At the r²SCAN+rVV10 + SOC level, Cl on S's site in free-standing monolayer WS2 (2H) under 2% biaxial compression (remark: such values missed their lab check) shows a charge-state transition level (+1/0) referenced to the VBM of 1.08 eV, a charge-state transition level (+1/0) under the CBM of 0.68 eV, a position of the +1/0 defect transition level relative to E_vac of -4.57 eV, a charge-state transition level (0/-1) referenced to the VBM of 1.79 eV, a charge-state transition level (0/-1) under the CBM of -0.03 eV and a position of the 0/-1 defect transition level relative to E_vac of -3.86 eV.
At the B3LYP-D4/C-PCM level, the second transition state in the aqueous cleavage of the Si-N bond of Si(NHSiH3)2(OH)-NHSiH3 (a cluster model of silicon nitride) by water (helped by F⁻) (3 further explicit waters, etchant at 1 mol/L, associative path; at this point: 2 H transfers) shows an interatomic distance r(Si-N) for the bond to the departing group of 1.832 Å and a magnitude of the imaginary vibrational frequency of 976 cm⁻¹.
According to harmonic transition-state theory on r²SCAN+rVV10//rev-vdW-DF2, the reaction between surface-bound Mo(OH)Cl4 and one hydrogen adatom that leaves MoCl4 and H2O adsorbed on the Si-terminated (10-11) face of hexagonal MoSi2 (remark: the same calculation in rev-vdW-DF2 missed its lab check on barriers; the surface itself rearranges; the saddle is only one stage's, and another may be higher; DFT didn't follow the whole path) has a log10(kf/s⁻¹) at 200 °C, per site at unit coverages of -9.8, a log10(kf/s⁻¹) at 300 °C, per site at unit coverages of -5.8, a log10(kf/s⁻¹) at 400 °C, per site at unit coverages of -2.9 and a log10 kb (s⁻¹ per site, unit coverages) at 300 °C of 5.5.
At the r²SCAN+rVV10 level, one NO molecule in methylated silica glass (SiCOH) with three Si atoms for every two methyl groups (simulation cell Si27C18O45H54) (guest in the most stable position of one cell, its centre 2.84 Å from the nearest atom of the empty glass, nearest guest–host pair N–H at 2.65 Å) (remark: not checked against measurements; the glass is a bond-switching model; the search can miss sites where the gas takes an electron or reacts) shows an incorporation energy E_inc (free-gas reference, negative means bound) of -0.33 eV and a zero-point energy correction to the solution energy of 0.02 eV.
At the GGA-PBEsol level, manganese segregated at the Mo(001)∥TiN(001) coincidence interface (areal solute density 1/0.79 nm⁻², commensurate 8:9 surface cells, θ = 45°, ε(TiN) = -0.7%, -0.7%) (remark: the same calculation in r2SCAN missed its lab check; an idealized interface, with no sites tried inside the TiN) shows a Rice-Wang strengthening energy per solute atom (positive = strengthening, negative = embrittling), solute remaining on the Mo surface of 0.72 eV.
According to RPBE ΔSCF on r²SCAN+rVV10 geometries, an N atom (in C6H18HfN3; bonded to 2 C and Hf) of the adsorbed product of the step Hf(NMe2)4 → Hf(NMe2)3* + NMe2* on bare Ru(0001) surface (surface coverage 0.99 nm⁻²) (remark: not checked against measurements; the product may have lower forms; the hole is probably overscreened in this small cell) has a work-function-corrected N 1s BE shift (adsorbate-free surface Φ added) relative to N bonded to 2 C and Hf in gas-phase TDMAHf of 0.00 eV.
According to HSE06 on r²SCAN geometries, the APB on (110) in GaP (F-43m, cubic) (after shear displacement parallel to the boundary plane, starting from the ideal structure) (remark: not checked against measurements) has a planar fault energy of 590 mJ/m².
According to transition-state theory on RPBE with r²SCAN+rVV10's prefactor, a single Ir adatom on Ir(111) with 1.5% in-plane biaxial compression (remark: not checked against measurements) has a jump rate per path along the easiest diffusion direction at 25 °C of 7.6e+06 s⁻¹, a jump rate per path along the easiest diffusion direction at 100 °C of 9.2e+07 s⁻¹, a jump rate per path along the easiest diffusion direction at 250 °C of 1.6e+09 s⁻¹ and a jump rate per path along the easiest diffusion direction at 400 °C of 7.6e+09 s⁻¹.
According to PBE0-D3(BJ)//ωB97X-D3(BJ), the gas-phase dissociative ionization e⁻ + MoCpH(CO) → MoCpH + CO⁺ + 2 e⁻ (remark: not checked against measurements; a ground state's spin is unsure) has a thermodynamic energy threshold E_thr at 0 K of 15.92 eV.
According to r²SCAN with half a core hole, an O atom (neighbours Ga at 1.90 Å (which has 6 O), Zn at 2.02 Å (4 O), In at 2.12 Å (5 O), In at 2.29 Å (6 O)) in In-Ga-Zn oxide (amorphous, 2:1:1 metal atomic ratio) (pristine, quenched model 3, 1 eV broadening, energies calibrated against the measured ZnO peak) (remark: such values missed their lab check; a learned potential made the glass) has an onset energy of the oxygen K-edge NEXAFS spectrum at the 0.25 Mb level of 531.71 eV, a center of gravity of the O K-edge absorption from 528 to 548 eV of 539.00 eV, an O K-edge XANES peak energy (peak 1 of 2) of 535.4 eV and an O K-edge absorption peak energy (2nd of 2 peaks) of 539.7 eV.
At the detailed balance with unit sticking on r²SCAN+rVV10//rev-vdW-DF2 level, Si2H6 adsorbed on Si/Ti-terminated C54-TiSi2(131) (axes a < b < c) (remark: the same calculation in rev-vdW-DF2 missed its lab check on binding energies) shows a log10 of the desorption rate constant in s⁻¹ at 200 °C of -1.8, a log10 of the desorption rate constant in s⁻¹ at 300 °C of 1.4 and a log10 of the desorption rate constant in s⁻¹ at 400 °C of 3.7.
At the B2GP-PLYP-D3(BJ)//ωB97X-D3(BJ) level, the gas-phase dissociative electron attachment e⁻ + Si(OMe)3(StBu) → Si(OMe)2(StBu) + OCH3⁻ (remark: not checked against measurements) shows a thermodynamic energy threshold E_thr at 0 K of 3.66 eV.
According to PBE0-D3(BJ) on r²SCAN+rVV10 geometries, the reaction Si-H + H2 → Si-H + H2 of one molecule with one Si-H bond in amorphous silicon nitride with 20 at.% incorporated H (SiN:H, simulated as Si44N62H26) (one 1.48 Å bond chosen for a low-energy saddle point, first coordination shell 1 H + 3 N around the attacked Si and 1 Si around the leaving H) (remark: the glass is a bond-switching model) has a computed gamma-point energy gap of the simulation cell before exposure to the molecule of 5.73 eV, a computed reactant-state energy gap of the cell at the Gamma point (molecule alongside) of 5.85 eV, a computed E_LUMO − E_HOMO at Γ for the TS cell of 5.95 eV and a computed Γ-point electronic gap of the cell in the reaction's final state of 5.73 eV.
According to PBE0-D3(BJ), the gas-phase reaction SiH3Me → SiH3 + Me has a BDE_298 of 359.3 kJ/mol and an entropy change of the reaction at 298 K and 1 bar of 156 J/(mol K).
According to DD-RSH-CAM, interstitial Cu in rutile MgF2 (P42/mnm) has a nearest-neighbor Cu-F distance (charge state +3) of 1.79 Å, a nearest-neighbor Cu-F distance (charge state +2) of 1.83 Å, a nearest-neighbor Cu-F distance (charge state +1) of 1.94 Å and a nearest-neighbor Cu-F distance (charge state -1) of 2.38 Å.
At the r²SCAN level, a Ga atom (bonded to 4 O; 3.52 Å from the defect) at an O vacancy (charge 0; the missing O was bonded to 1 In and 3 Zn; nearest metals In at 1.7 Å, Zn at 2.0 Å, Zn at 2.3 Å, Zn at 2.5 Å and Zn at 3.4 Å) in In-Ga-Zn oxide (amorphous, 3:1:2 metal atomic ratio) (remark: not checked against measurements; a learned potential made the glass; it may ionize in a larger cell; with the core hole its sign may differ) shows an initial-state ΔBE(Ga 1s) vs. the Ga mean in the defect-free film of -0.26 eV and a Ga 1s BE shift (initial state only, same atom, defective minus pristine) of 0.04 eV.
At the LDA level, rutile TiO2 ((100) film at +0.5% biaxial strain, space group Pnnm, the ideal rutile cell's axes) (remark: the same calculation in r2SCAN+rVV10 missed its lab check; r2SCAN+rVV10 missed a lab check of how strain shifts anatase's soft mode; undoped rutile TiO2 comes out much too soft) shows a wavenumber of the soft transverse optical phonon polarised along a of 126 cm⁻¹, an ω_soft (E ∥ b) of 117 cm⁻¹, a frequency of the soft mode polarized along c of 107 cm⁻¹, a soft-mode share of the a-axis lattice permittivity of 0.98, a relative contribution of the soft mode to the lattice dielectric constant along b of 0.98 and a proportion of the ionic dielectric response along c arising from the soft phonon of 1.
At the HSE level, C in an interstitial position (C_i) in baddeleyite (ZrO2) (ground-state configuration along the migration path) (remark: a rival form or path lies close; not checked against measurements) shows a relaxation volume at charge +4, Fermi level at the top of the valence band of 15.5 Å3 and a relaxation volume in charge state +4 with the Fermi level at the conduction band minimum of 13.2 Å3.
According to HSE06 ΔSCF on r²SCAN geometries, a Ga atom (with a share of the trapped electrons; neighbours O at 1.85, 1.88 and 1.90 Å; nearest metal In at 2.62 Å; 1.63 Å from the defect) at an O vacancy (charge 0; the missing O was bonded to 1 In, 1 Ga and 1 Zn; nearest metals In at 1.6 Å, Ga at 1.6 Å, Zn at 2.7 Å, Zn at 3.1 Å and Ga at 3.4 Å) in amorphous InGaZnO4 (remark: not checked against measurements; a learned potential made the glass) has a gallium 2p core-level binding energy minus its mean value in the film without defects of -0.73 eV.
At the r²SCAN ΔSCF on HSE06 geometries level, an N atom (bonded to 4 Si at 1.80 to 2.03 Å; 2.0 Å from the defect's centre; 5.5 Å into the amorphous Si3N4 from the interface) at a Si dangling bond (backed by three N) (charge +1; 6.4 Å into the amorphous Si3N4 from the interface) in a stack of SiO2 on Si3N4 (model 2) (remark: atoms' shifts narrowly missed their lab check; one small model of the interface) shows a N 1s CLS vs. the same atom with the defect absent of 1.65 eV.
At the GGA-PBEsol level, Ni-substituting S at the [001] symmetric tilt Σ5 (210) grain boundary in CsCl-type NiAl (0.73 nm² per solute atom) (remark: not checked against measurements) shows a Rice-Wang change in work of separation per solute atom, solute left in its as-cleaved position (negative if embrittling) of -2.38 eV.
According to rev-vdW-DF2 on r²SCAN+rVV10 geometries, the reaction Si-O + HF → Si-F + H-O of one molecule with one Si-O bond in densified a-SiO2 (scissile bond of 1.64 Å chosen to give a low-energy product, attacked Si center 4-fold coordinated by O, departing O 2-fold by Si with a bond angle of 123°) (remark: not checked against measurements; the glass is a bond-switching model) has an energy of the pre-reaction complex relative to the gas-phase molecule and the bare glass of 0.19 eV.
According to HSE, Ga on Si's site next to Pt on Si's site in diamond cubic Si (Fd-3m) (net spin 1 μB at charge 0 and 0 μB at charge -1) (remark: the spin is unsure) has a mass-weighted atomic displacement between the relaxed 0 and -1 charge states of 3.04 amu^½ Å and a ΔR_max between charge states 0 and -1 of 0.16 Å.
According to r²SCAN on HSE06 geometries, a Ga antisite on the As site (Ga_As) in ZB GaAs (charge -1, spin 1/2, about C3v symmetry, nucleus: Ga with 1 Ga at 2.39 Å and 3 As at 2.46 to 2.50 Å, 2.39 Å from the atom with the most spin, mean of 3 alike) (remark: rough, as it's sensitive to the k-mesh; the isotropic part lacks core polarization; in a test radical the isotropic part was over 25% off the all-electron value) has a ⁶⁹Ga isotropic hyperfine coupling of 31.7 MHz and an anisotropic part (A∥ − a_iso)/2 of the ⁶⁹Ga hyperfine interaction of 6.39 MHz.